Simulation summary

* B4Co5Sc2(010) (Fmmm): r²SCAN r²SCAN adsorption energy E_ads of molecularly adsorbed H2 -0.18 eV
* perovskite InO3Sm: r²SCAN ΔH_f -2.79 eV atom⁻¹
* C4H2O3 (P2_12_12_1): r2SCAN+rVV10 net magnetic moment μ 0.00 μB per atom
* HgBeTe2 (I-42d): DD-RSH-CAM with spin-orbit coupling calculated excess of the smallest direct bandgap over the fundamental bandgap at the DD-RSH-CAM level 0.00 eV
* tetragonal lithium metaborate: HSE06 net magnetic moment μ 0.00 μB per atom
* ordered Ba0.5Sr0.5O(101) (I4_1/amd): r²SCAN specific surface energy 0.64 J/m^2
* Ge4Ni6Sc(0001) (R-3m): r²SCAN r²SCAN adsorption energy E_ads of molecularly adsorbed CO2 -0.07 eV
* AlCuLiMg(100) (F-43m): r²SCAN specific surface energy 0.86 J/m^2
* Ga2La3Ni4 (C2/m): r2SCAN+rVV10 mass per unit volume 7.58 g/cm3, energy relative to competing phases 18 meV per atom, cohesive energy 4.75 eV atom⁻¹, density of states at the Fermi level 0.77 per eV per atom
* α-cobalt(0001) (P6_3/mmc): r²SCAN E_ads(H) from r2SCAN -0.59 eV, E_ads(S) from r2SCAN -1.901 eV, r2SCAN-calculated ΔΔE_ads(H − S) 1.31 eV
* P2Ru4Zn(100) (Pnma): r²SCAN (remark: on (100), O next to Zn, H to Ru) ΔE‡_diss from H2O(g) (r²SCAN) 0.45 eV, dissociation barrier of adsorbed H2O (r2SCAN) 0.86 eV, E_TS(H2O dissociation, r²SCAN) 0.45 eV, H2O dissociated-state energy with the fragments next to each other (r2SCAN meta-GGA) 0.00 eV
* GeIn2Se (I-42d): HSE06+D3 calculated minimum direct energy gap 0.61 eV, calculated SOC-corrected band gap 0.51 eV, mass per unit volume 5.56 g/cm3, energy relative to competing phases 55 meV per atom
* 2-manganese tetraphosphide (P-1): r²SCAN B_0 145 GPa
* AlCuSe4Zn2(100) (I-4): r²SCAN specific surface energy 0.75 J/m^2
* Al6Fe (Cmcm): r²SCAN root mean square Fermi velocity 4.17 10⁵ m/s
* PTiV(101) (Pnma): r²SCAN specific surface energy 2.42 J/m^2
* tin sesquioxide (R-3): optB86b-vdW interlayer slip barrier per unit area 2.26 meV Å⁻²
* Ba4Nb2WO12 (R3m), (11-20) surface: band alignment (HSE06, as a correction to r2SCAN+rVV10) (remark: a learned potential puts a cut that couldn't be used 0.38 J/m² lower) min(CBO, VBO) with respect to rutile TiO2 (HSE06) -0.93 eV, HSE06 valence band offset E_v(rutile TiO2) − E_v(material) -0.93 eV, CBO with respect to rutile TiO2 (HSE06, lowest-energy surface) 1.72 eV
* Bi2Mg4O9 (P-3c1): HSE06 calculated minimum direct energy gap 3.03 eV, mass per unit volume 6.40 g/cm3, energy relative to competing phases 20 meV per atom
* S16TiW7 (R3m): HSE06+D3 mass per unit volume 7.67 g/cm3, energy relative to competing phases 54 meV per atom
* RbCuZrTe3 (P21/m), (10-1) surface: r2SCAN+rVV10 specific surface energy 0.34 J/m^2
* Er3Pd8Sb4 (Fm-3m): r²SCAN B_0 129 GPa
* ordered Hf0.5Ti0.5N(10-14) (R-3m): BEEF-vdW, on RPBE's structures energy of adsorption E_ad of oxygen at the BEEF-vdW level -1.12 eV
* CuSn2As3 (Cc), (010) surface: r²SCAN E_ads(O) from r2SCAN 0.982 eV, r2SCAN-calculated adsorption energy E_ads for OOH 3.24 eV, r²SCAN adsorption energy difference ΔE_O − ΔE_OOH -2.26 eV